Computed values

compound  space group  case  method  remark  result  observed
tetragonal Th₁₆CoNi₁₄CuN₃₂  I4/m  -  r²SCAN  the magnetic order is undecided  largest site-resolved magnetic moment 1.38 μ_B; magnetization 0.03 T; magnitude of the spin polarisation P at the Fermi energy 36 %; lowest energy among non-FM spin configurations, referenced to FM -3 meV per magnetic atom  -
Hf4Zr2Sn3N4  P3m1  -  r²SCAN  -  formation energy per atom -1.27 eV/atom  -
cubic CdAg₂O₄  Fd3̄m  -  r²SCAN  -  formation energy per atom -0.25 eV/atom  -
rhombohedral ScY₃O₆  R3̄  -  HSE  -  magnetization M 0.00 μ_B/atom  -
trigonal RuLa₂CsTe₂ (011̄2) surface  P3̄m1  -  r²SCAN  perhaps lowered by a distortion  surface energy per unit area 0.02 J m-2  -
hexagonal Mg₃Sc₂Si₃ (0001) surface  P6₃/mcm  -  r²SCAN  -  workfunction 3.08 eV  -
trigonal Pa₂PrO₆ (011̄2) surface  P3̄m1  -  r²SCAN  -  surface energy per unit area 1.12 J m-2  -
rhombohedral GaHf₂C  R3̄m  -  r²SCAN  -  V/N 16.1 Å³ per atom  -
Co6Pt18BP3  Pmmm  -  r²SCAN  -  mass density 16.37 g/cm³; E_compound − E_competing phases 34 meV per atom; cohesive energy (E_coh) 5.49 eV/atom; N(E_F) 0.45 per eV per atom  -
BiPdO4  Cmmm  (010) surface  r²SCAN  -  surface energy per unit area 0.91 J m-2  -
ErPt2  Fd-3m  -  r²SCAN  -  G 82 GPa; E 214 GPa  -
triclinic PbCr₂Sn₃O₂₄P₄  P1  -  r2SCAN+rVV10  -  K_0 46 GPa  -
tetragonal HfLaSb  I4/mmm  -  r²SCAN  -  largest site-resolved magnetic moment 0.20 μ_B; magnetization 0.00 T; magnitude of the spin polarisation P at the Fermi energy 0.00 %; lowest energy among non-FM spin configurations, referenced to FM -4 meV per magnetic atom  -
NaZrTi4NbSi10As2  Amm2  -  GGA-PBEsol  -  V/N 15.8 Å³ per atom  -
Ni₃Nb₂Si Laves phase  -  -  r²SCAN  -  largest site-resolved magnetic moment 0.56 μ_B; magnetization 0.46 T; magnitude of the spin polarisation P at the Fermi energy 16 %  -
rhombohedral ZrThN₂  R3̄m  -  r²SCAN  -  theoretical band-gap energy 0.00 eV  -
cubic Cr₃In₂O₁₂  Ia3̄d  -  r²SCAN  -  V/N 15.1 Å³ per atom  -
CsAlSb4Si2Se12  P-42c  -  the study of doping limits (r2SCAN+rVV10, against HSE06's band edges)  -  p-type doping limit above the VBM 0.97 eV; n-type Fermi-level limit below E_C 0.40 eV; doping limit (lesser of n-type and p-type) 0.40 eV  -
hexagonal Ni₄YGe  P6̄m2  -  r²SCAN  -  magnetization M 0.00 μ_B/atom  -
Ni3Al2Si3  R-3m  (0001) surface, no spin  r²SCAN  -  surface energy per unit area 1.57 J m-2  -
tetragonal BeIr₄B₃ (101) surface  I4/mcm  -  GGA-PBEsol  -  workfunction 5.21 eV  -
orthorhombic Co₂VB₄  Immm  -  r²SCAN  -  formation energy per atom -0.51 eV/atom  -
monoclinic PtBr₂F₂  P2₁/c  -  HSE  -  theoretical smallest direct gap 2.77 eV; theoretical band gap including spin-orbit coupling 2.48 eV  -
monoclinic AlThLa₅Ge₅  P2₁/m  -  GGA-PBEsol  -  K_0 68 GPa  -
rhombohedral ZnRe₆Mo₂W₃Hf₆  R3̄m  -  r²SCAN  -  average vacancy-set energy 3.61 eV  -
tetragonal SiC  P4₂/mnm  -  HSE  -  theoretical smallest direct gap 3.84 eV  SiC (cubic, F-43m): smallest direct gap 6.0 eV (300 K)
orthorhombic TiMn₂O₅  Cmc2₁  -  HSE  -  theoretical band-gap energy 2.66 eV  -
rhombohedral Cd₂HgO₃  R3̄m  point defect Va_O⁰, O-rich limit  r²SCAN  -  formation enthalpy 1.51 eV  -
orthorhombic BiCuK₂  Cmcm  -  r²SCAN  -  magnetization M 0.00 μ_B/atom  -
orthorhombic MnLa₃Si₅  Imma  -  r²SCAN  -  largest site-resolved magnetic moment 3.49 μ_B; magnetization 0.00 T; magnitude of the spin polarisation P at the Fermi energy 0.00 %; lowest energy among non-FM spin configurations, referenced to FM -13 meV per magnetic atom  -
TcOs3  P63/mmc  -  r²SCAN  -  V/N 14.0 Å³ per atom  -
rhombohedral Hf₅Al₂N₃ (011̄2) surface  R3̄m  -  r²SCAN  -  surface energy per unit area 1.77 J m-2  -